Hf3AlN (Cmcm), neutral hafnium vacancy (V_Hf), site 8f at 0 0.37 0.04, Hf-rich by DFT (r2SCAN) → unrelaxed formation energy 3.96 eV
cubic HoH2, neutral holmium vacancy (V_Ho), Ho-rich by DFT (r2SCAN) → unrelaxed formation energy 4.02 eV